| crystal | symmetry | case | theory | remark | result |
|---|---|---|---|---|---|
| cubic indium bismuth nitride In4Bi3N | No. 215 | - | optPBE-vdW | - | average DOS within approximately ±0.4 eV of the Fermi level 0.533 states/eV per atom |
| tetragonal La4Ni2Zn2BC | No. 139 | - | PBEsol | - | average DOS within approximately ±0.4 eV of the Fermi level 0.772 states/eV per atom; Γ-point frequency of the computational cell's topmost phonon branch 778.5 cm-1 |
| monoclinic hafnium niobium vanadium carbide Hf4NbVC6 | No. 12 | - | r2SCAN+rVV10+SOC | - | average DOS within approximately ±0.4 eV of the Fermi level 0.286 states/eV per atom |
| cubic In4SbN3 | No. 215 | - | PBEsol | - | average DOS within approximately ±0.4 eV of the Fermi level 0.373 states/eV per atom; enthalpy of mixing ΔH_mix from the F-43m end members InSb and InN 317.7 meV atom⁻¹ |
| Pt3Cd | R-3m | - | rSCAN | - | average DOS within approximately ±0.4 eV of the Fermi level 0.796 states/eV per atom |
| cubic titanium gallium carbide Ti3GaC | No. 221 | - | WC | - | average DOS within approximately ±0.4 eV of the Fermi level 0.658 states/eV per atom |
| monoclinic intermetallic MnWPt10 | No. 12 | - | AM05 | not the ground state; doubtful | average DOS within approximately ±0.4 eV of the Fermi level 0.950 states/eV per atom |
| NaCl-type SnSb | - | - | PBEsol | - | average DOS within approximately ±0.4 eV of the Fermi level 0.430 states/eV per atom |
| orthorhombic intermetallic BaCa3ZnAg | No. 44 | - | HSE06 | - | average DOS within approximately ±0.4 eV of the Fermi level 0.753 states/eV per atom; enthalpy of mixing ΔH_mix from the P4mm end members BaCa3Zn2 and BaCa3Ag2 6.550 meV atom⁻¹ |
| orthorhombic intermetallic WTa3 | No. 71 | - | PBEsol | - | average DOS within approximately ±0.4 eV of the Fermi level 1.052 states/eV per atom; Γ-point frequency of the computational cell's topmost phonon branch 185.0 cm-1 |
| monoclinic intermetallic Mg2CoZn2Cu | No. 12 | - | optB86b-vdW | - | average DOS within approximately ±0.4 eV of the Fermi level 0.476 states/eV per atom; enthalpy of mixing ΔH_mix from the R-3m end members Mg2CoZn3 and Mg2CoCu3 -26.62 meV atom⁻¹ |
| Pd5Pb7 | I4mm | - | SG4 | - | average DOS within approximately ±0.4 eV of the Fermi level 0.460 states/eV per atom |
| tetragonal MnCuFe2Pt2Ni6 | No. 107 | - | BEEF-vdW | - | average DOS within approximately ±0.4 eV of the Fermi level 1.018 states/eV per atom; spin polarisation of the electronic states near the Fermi level -35.93 %; highest spin moment of any atom 3.411 Bohr magnetons |
| orthorhombic intermetallic TiCu | No. 65 | - | SOGGA | - | average DOS within approximately ±0.4 eV of the Fermi level 1.033 states/eV per atom; Γ-point frequency of the computational cell's topmost phonon branch 278.8 cm-1 |
| tetragonal intermetallic Mn2Ru4Al3In3 | No. 139 | on the lattice of Mn2Fe4Al3In3 | r2SCAN | doubtful: two programs disagree under PBEsol | average DOS within approximately ±0.4 eV of the Fermi level 0.807 states/eV per atom; highest spin moment of any atom 3.679 Bohr magnetons |
| tetragonal intermetallic Ca2La2Ru | No. 123 | - | r2SCAN | - | average DOS within approximately ±0.4 eV of the Fermi level 0.907 states/eV per atom |
| WC-type HfS | P-6m2 | - | HSE06 | - | average DOS within approximately ±0.4 eV of the Fermi level 0.076 states/eV per atom; Γ-point frequency of the computational cell's topmost phonon branch 357.5 cm-1 |
| Mg2ZrIn5 | C222 | - | LDA | - | average DOS within approximately ±0.4 eV of the Fermi level 0.500 states/eV per atom |
| monoclinic yttrium scandium nitride Y2ScN2 | No. 8 | - | PBEsol | - | average DOS within approximately ±0.4 eV of the Fermi level 0.444 states/eV per atom; Hill-averaged shear modulus GH 57.91 GPa; Hill Young's modulus EH 147.3 GPa; Γ-point frequency of the computational cell's topmost phonon branch 530.6 cm-1; enthalpy of mixing ΔH_mix from the P-3m1 end members Sc3N2 and Y3N2 54.48 meV atom⁻¹; isotropic Poisson ratio (VRH) 0.272 |
| trigonal SnGePb | No. 156 | - | LDA | - | average DOS within approximately ±0.4 eV of the Fermi level 0.210 states/eV per atom |
| monoclinic Ba2MgCdAu4Zn4 | No. 12 | on the lattice of Ba2MgInAu4Zn4 | HISS | - | average DOS within approximately ±0.4 eV of the Fermi level 0.380 states/eV per atom |
| tetragonal intermetallic Sc6CoNi3Zn2 | No. 107 | -0.8% biaxial strain in the (001) plane | PBEsol | - | average DOS within approximately ±0.4 eV of the Fermi level 0.697 states/eV per atom; energy relative to the unstrained structure 1.379 meV atom⁻¹; mean biaxial stress (tension positive) -1.521 GPa |
| BaSr3Ni4Si4 | I4mm | at 1 GPa | r2SCAN | - | average DOS within approximately ±0.4 eV of the Fermi level 0.639 states/eV per atom |
| orthorhombic Sr4AgAu3P2Sb2 | No. 44 | - | HSE12s | - | average DOS within approximately ±0.4 eV of the Fermi level 0.072 states/eV per atom; enthalpy of mixing ΔH_mix from the P-6m2 end members Sr2Ag2PSb and Sr2Au2PSb 7.543 meV atom⁻¹ |
| MgNbN2 | R-3m | - | rev-vdW-DF2 | - | average DOS within approximately ±0.4 eV of the Fermi level 0.348 states/eV per atom |
| hexagonal intermetallic ScTi7 | No. 187 | - | r2SCAN-L | - | average DOS within approximately ±0.4 eV of the Fermi level 1.147 states/eV per atom |
| tetragonal Al2PN | No. 123 | - | r2SCAN | - | average DOS within approximately ±0.4 eV of the Fermi level 0.145 states/eV per atom; Γ-point frequency of the computational cell's topmost phonon branch 552.7 cm-1 |
| monoclinic Fe2As2O7 | No. 12 | on the lattice of Fe2P2O7 | LDA+SOC | - | average DOS within approximately ±0.4 eV of the Fermi level 0.572 states/eV per atom; highest spin moment of any atom 3.535 Bohr magnetons; largest single-atom μ_orb (magnitude) 0.079 Bohr magnetons |
| monoclinic intermetallic ZrScRh10 | No. 12 | -2.25% uniaxial strain along [100] | optB88-vdW | - | average DOS within approximately ±0.4 eV of the Fermi level 1.145 states/eV per atom |
| orthorhombic intermetallic Ti2MoNi | No. 65 | - | PBEsol | doubtful: it relaxed to a cell whose proportions differ from the given one's by over 8% | average DOS within approximately ±0.4 eV of the Fermi level 0.920 states/eV per atom; Γ-point frequency of the computational cell's topmost phonon branch 310.8 cm-1 |
| tetragonal intermetallic InBi | No. 129 | - | LDA | - | average DOS within approximately ±0.4 eV of the Fermi level 0.350 states/eV per atom |
| trigonal calcium zinc telluride CaZn5Te6 | No. 162 | - | HSE12 | - | average DOS within approximately ±0.4 eV of the Fermi level 0.279 states/eV per atom; Γ-point frequency of the computational cell's topmost phonon branch 228.4 cm-1 |